Calculated properties

CuF3 (copper trifluoride) (#148) / r2SCAN+rVV10 (remark: the magnetic order is undecided) / maximum magnetic moment on an individual atom 1.20 μB / magnetization 0.49 T / ferromagnetic stabilization energy relative to the lowest competing magnetic order -0.1 meV per magnetic atom